2D heterostructure BiBrTe/ZrS3 by r2SCAN+rVV10 with HSE06 band edges => electron barrier from the lower sheet into the upper 0.0951 eV
2D heterostructure In2Se3-oct/In2Se3-tet by r2SCAN+rVV10 with HSE06 band edges (remark: unreliable, as it has next to no gap) => electron barrier from the lower sheet into the upper -1.22 eV